According to r2SCAN+rVV10, interstitial Ni in orthorhombic Sb2Se3 (Pnma) (remark: a lower state may be missing) has a number of unpaired electrons in the +2 charge state of 0.0, a number of unpaired electrons in the +1 charge state of 1, a number of unpaired electrons in the 0 charge state of 0.0 and an on-site magnetic moment of Ni in the +1 charge state, integrated over the PAW sphere of 0.65 μB.